First-principles data

Calculations on an added Mg atom (bonded to 3 O at 1.94 to 2.02 Å and 1 As at 2.48 Å; 0.2 Å into the amorphous Al2O3 from the interface) at a Ga dangling bond (backed by two As and one O) with Mg in place of the Ga (charge +2; 0.2 Å into the amorphous Al2O3 from the interface) in a stack of Al₂O₃ on the Ga-terminated GaAs(001) surface with HSE06 ΔSCF (remark: atoms' shifts narrowly missed their lab check; one small model of the interface; includes a wider rearrangement of the stack; atoms move off their sites; the defect has rebonded away from its first site) yield a Mg 2p BE referenced to the GaAs VBM (calibrated to a single experimental peak) of 49.83 eV.